Within r2SCAN+rVV10, ZnGa4P4S (space group R3m) is found to have a formation enthalpy of -0.59 eV/atom.
Within r²SCAN, KBaPb2Hf2TiTaS12 (space group Pm) is found to have a formation enthalpy of -1.48 eV/atom.
Within r²SCAN, Pt2HfAl (space group P63/mmc) is found to have a formation enthalpy of -1.25 eV/atom.
NaAu3Ga2Al2S8 (space group Pbam) was studied in r2SCANh, where its formation enthalpy equals -0.85 eV/atom.
Within r²SCAN, InTe-II is found to have a formation enthalpy of -0.39 eV/atom. When InTe (I4/mcm) is measured, the formation enthalpy is -17.2 kcal/mol (298 K).
Li3CaHf12N16 (space group Im-3m) was studied in r²SCAN, where its formation enthalpy equals -1.79 eV/atom.
Cu4Zn5Al (space group P4/m) was studied in r²SCAN, where its formation enthalpy equals -0.12 eV/atom.
Within r²SCAN, Ca2MgHgS4 (space group P-3m1) is found to have a formation enthalpy of -1.62 eV/atom.
TiWIr2Pt2Zn2 (space group P-4m2) was studied in r²SCAN, where its formation enthalpy equals -0.54 eV/atom.
Within r2SCAN+rVV10, CrVO2(OH)2 (space group Pmn21) is found to have a formation enthalpy of -2.04 eV/atom.
NiMn2Se4 (space group Fd-3m) was studied in r²SCAN, where its formation enthalpy equals -0.66 eV/atom.
AlMo3O8 (space group P-1) was studied in r²SCAN, where its formation enthalpy equals -2.33 eV/atom.